Cd3 Li1 in P63/mmc was studied in r²SCAN, where its bulk modulus B0 equals 49 GPa.
Within r2SCAN+U, Co1 O6 Sr2 Ta1 in Fm-3m is found to have a magnetic moment of 0.0 μB/atom.
Mo13 O33 in C2 was studied in HSE06, where its cell volume per atom equals 13 Å3/atom.
Bi1 Li1 O4 Si1 in Pnma was studied in r²SCAN, where its magnetic moment equals 0.0 μB/atom.